formula  space group  case  method  substitution energy E_sub [eV]
orthorhombic TiTaAl4  #38  point defect Sn_Al (site 4 of 4), substitution level 1/24  GGA-PBEsol  0.92